Simulation summary

WC run on PbCdSn2Te2Se2 in Pmmm (remark: doubtful: it includes the strain energy of another functional's geometry) finished: formation energy referenced to the Pmmm phases of PbCdSn2Se4 and PbCdSn2Te4 = 41.16 meV atom⁻¹